DFT results

- VSr2O3 in C2/m, no. 12: DFT-HSE06 computed band gap 2.38 eV
- TiNa2F6 in P-31m, no. 162: DFT-r2SCAN computed band gap 5.47 eV
- Y2La4Ge3Se3 in C2/m, no. 12: DFT-HSE06 computed band gap 0.00 eV
- CdAu3 in I4/mmm, no. 139, uniaxially strained by -2% along [110]: DFT-r2SCAN computed band gap 0.00 eV